DFT results

compound & space group & case & method & remark & result \\
\hline
Hf7V & P-6m2 & on the lattice of Ti7V & GGA-PBEsol & - & mean distance to the closest neighbouring atom 2.775 angstrom; avg. NN distance at the Hf site (12 neighbors) 2.858 angstrom \\
monoclinic AgCu$_2$Sn & Pm, #6 & uniaxially strained by +1.2% along [001] & PET-OMAD-S (machine-learned potential) & - & volume 15.4 Å³/atom \\
monoclinic PdPtSi$_4$Ti$_2$ & Pm, #6 & - & MACE-MPA-0 (machine-learned potential) & doubtful: it relaxed to a cell whose proportions differ from the given one's by over 8%; without LO-TO splitting & highest Γ-point phonon frequency 326 cm-1 \\
WReSe4 & - & sheet, +2.4% biaxial strain in its plane & DFT-LDA & - & DOS within ~0.2 eV of E$_F$ 0.388 states/eV per atom \\